Computed values

## Tl2Sn3Te4 (C2/m)
r2SCAN+rVV10 results
closest Sn–Te contact distance: 2.92 Å
closest Tl–Te contact distance: 3.21 Å

## Na2MnSb2S6 (C2/m)
r2SCAN meta-GGA results
closest Mn–S contact distance: 2.35 Å
closest Sb–S contact distance: 2.60 Å
closest Na–S contact distance: 2.87 Å